1. In2GaZr [I4/mmm, no. 139]: HSE06 D(E) averaged from about 0.2 eV below to about 0.2 eV above EF 0.246 states/eV per atom, average vF 8.620 10⁵ m/s, G_VRH 65.35 GPa, polycrystalline Young's modulus (Hill) 158.9 GPa, elastic stiffness c11 162.8 GPa, elastic stiffness c12 86.28 GPa
2. Ge2C [I-4m2]: r2SCAN cell volume per atom 15 Å³ per atom
3. Ga4As3Bi [P-43m]: r2SCAN cell volume per atom 25 Å³ per atom
4. SnCdNaKS4 [I-4, no. 82]: revPBE0+SOC calculated minimum direct band gap 3.834 eV
5. In8PAs6Sb [R3m, no. 160]: PBEsol0 calculated energy band gap 0.2 eV
6. AlGa2P2As [I-4m2, no. 119]: TASK (remark: doubtful) electron effective mass 0.22 m₀
7. TiV2SnS8 [P2/m]: PBEsol+SOC D(E) averaged from about 0.4 eV below to about 0.4 eV above EF 0.541 states/eV per atom, maximum site-projected spin moment 1.012 Bohr magnetons, max. abs. orbital moment on a single atom 0.025 Bohr magnetons
8. t-zirconium(IV) oxide, +3% uniaxial strain along [100]: r2SCAN calculated energy band gap 4.4 eV [observed: unstrained ZrO2 (tetragonal, P42/nmc): band gap 5.8 eV]